First-principles data

Compound; Space group; Functional; Volume per atom [Å3/atom]
SnAlGaNi₂; P3m1; PBE; 15.4
Y₂O₅C; Cmcm; r²SCAN; 12.1
BeGeN₂; Pna2₁; HSE06; 9.1
FeSbOF₆; Cc; r2SCAN+U; 15.0